Computed values

According to PBE, a (110)-oriented film of CdSe (cadmium selenide) (thickness t ≈ 9 Å) has an a of 4.373 angstrom, a lattice parameter b of 6.184 angstrom, a mean distance to the closest neighbouring atom of 2.625 angstrom and a thickness between the outermost atoms of 6.993 angstrom.

According to PBEsol, a Se_Te center in InTe (indium monotelluride) [I4/mcm] (6.25% Se doping, +1% biaxial strain in the (001) plane) has an a of 8.416 angstrom, a cell length c of 6.969 angstrom, an average bond length at the dopant site (2 nearest neighbors) of 2.635 angstrom and a per-atom volume change ΔV/V0 of -0.634 %.